When the substitutional-interstitial W-O pair (W on the Cu site) in Cu (space group Fm-3m, #225) (108-site cell, d_pair = 3.11 Å, 3 host neighbors in common, CN(O–Cu) = 6) is calculated with PBEsol on rescaled r2SCAN geometries (remark: not checked against measurements), the E_bind (> 0 attractive, < 0 repulsive) is -0.183 eV.

We ran PBEsol on rescaled r2SCAN geometries on the C-O pair (interstitial C and O off-centre on a vacant Ir site) in Ir (space group Fm-3m) (108-site supercell) (remark: not checked against measurements; may include binding to the vacancy beside O; the interaction reaches far, so further shells and periodic images may matter) and found that its maximum binding energy among the configurations examined (attraction positive) is 1.383 eV.